PBE+U gives LiCo₁₁O₁₇ (space group R3m, #160) a volume per atom of 11.3 A^3/atom.